First-principles data

* RhSCl [F-43m]: r²SCAN formation energy -0.8 eV per atom
* NaCa2CuS3 (sodium calcium copper sulfide) [R3m]: r²SCAN density 2.87 g/cm³, energy above competing phases 75 meV/atom, cohesive energy 4.25 eV/atom
* SnMoO5 (tin molybdenum oxide) [Cc]: r2SCAN+rVV10 magnetic moment 0.0 μB per atom
* Ag3ScO3 (silver scandium oxide) [P-1]: r²SCAN volume 15 Å³ per atom
* kagome iron monostannide: r²SCAN magnetic moment 1.2 μB per atom
* RbLiS [P4/nmm]: r²SCAN magnetic moment 0.0 μB per atom
* intermetallic CoPd5In9 [P31m]: r²SCAN largest atomic moment 1.02 μB, magnetisation 0.00 T, size of the spin polarisation at Fermi level 0.00 %, lead of parallel spins over the best other order -13 meV per magnetic atom
* Mn2MoGe (manganese molybdenum germanide) [Fm-3m]: PBEsol density 9.48 g/cm³, energy above competing phases 55 meV/atom, states at Fermi level 0.51 per eV per atom
* strontium difluoride (SrF2) [P-62m], (10-10)-oriented surface: r²SCAN surface energy 0.7 J/m²; vs lab value: SrF2 (fluorite, Fm-3m): surface energy 0.356 J/m² (controlled cleavage)
* V6O11 (vanadium oxide) [P-1]: r2SCAN+U formation energy -2.5 eV per atom; vs lab value: formation enthalpy -2.4977 eV/atom (298 K)
* Mg2MnRuN4 [P1]: r²SCAN formation energy -0.6 eV per atom
* ZrSeS2 [P2_1/m]: r2SCAN+rVV10 shear modulus 24 GPa, Young's modulus 60 GPa
* AgSnTe3 (silver tin telluride) [R3m]: r2SCAN+rVV10 magnetic moment 0.0 μB per atom
* NiGeWO6 [P42nm]: r2SCAN+U formation energy -1.9 eV per atom
* Al3Sn2F17 (aluminum tin fluoride) [Cm]: r²SCAN magnetic moment 0.0 μB per atom
* Ta2FeB2 (tantalum iron boride) [P4/mbm], u: 4.0, double counting: fixed, bands: pbesol, kelvin: 600: PBEsol+DMFT at 600 K with U = 4 eV and a fixed double counting, paramagnetic paramagnet's gap by DMFT 0.0 eV, paramagnet's largest lasting local moment along one axis by DMFT 1.39 μB, largest instantaneous local moment along one axis by DMFT 2.07 μB
* CuRhS2 (copper rhodium sulfide) [P3m1]: HSE06 calculated band gap 0.9 eV
* diamond-cubic germanium (211) surface [Fd-3m]: r²SCAN surface energy 1.2 J/m²; vs lab value: Ge (Fd-3m): surface energy 1.06 J/m² ({111} implied)
* dihafnium silicide (Hf2Si) [Fddd]: r²SCAN density 11.45 g/cm³, energy above competing phases 20 meV/atom, cohesive energy 6.57 eV/atom, states at Fermi level 0.36 per eV per atom; vs lab value: Hf2Si (Al2Cu type, I4/mcm): density 11.49 g/cm³
* Sr2Al2Se5 (strontium aluminum selenide) [C2/c]: r²SCAN density 4.10 g/cm³, cohesive energy 4.22 eV/atom
* Li8Mn3Si4O15 [Cmc2_1]: r2SCAN+U volume 11 Å³ per atom
* Ta3Mo4C3 (tantalum molybdenum carbide) [I4/mmm], spin-unpolarized: r²SCAN density 12.28 g/cm³, cohesive energy 7.36 eV/atom, states at Fermi level 0.257 per eV per atom
* FeTcO3 [P-1]: r2SCAN+U shear modulus 57 GPa, Young's modulus 153 GPa
* norbergite-type Al3BO6: r²SCAN calculated least direct gap 6.66 eV